Simulation summary

r²SCAN+D3(BJ) predicts that monoclinic ZrSeTe (space group P2$_{1}$/m, No. 11) (P = 4 GPa) has a maximum first-shell Te–neighbour separation r$_{max}$ of 2.870 Å and a volume change of -10.56 %. r²SCAN+D3(BJ)-ATM predicts that triclinic C$_{16}$H$_{16}$N$_{2}$S$_{4}$ (space group P$\bar{1}$, No. 2) (P = 2 GPa) has a theoretical direct gap E$_{g}$,dir of 1.905 eV. LDA gives monoclinic C$_{8}$H$_{6}$Se$_{2}$ (space group P2$_{1}$/c, No. 14) (P = 2 GPa) a harmonic average of the effective mass of holes over crystal directions of 1.567 mₑ. r²SCAN+rVV10 predicts that rhombohedral Mg$_{2}$NiGa$_{3}$ (space group R$\bar{3}$m, No. 166) has an electronic density of states near the Fermi level (within about 0.4 eV) of 0.332 states/eV per atom.